1. orthorhombic Mg6Pt2In (#71): r2SCAN Pt-5d N(E_F) per eV per Pt atom 0.17, In-5s N(E_F) per eV per In atom 0.067, In-5p N(E_F) per eV per In atom 0.66